Simulation summary

Formula & Space group & Method & Theoretical energy gap [eV] \\
\hline
La2MgO4 & Cmce & GW (G0W0@r2SCAN) & 5.17 \\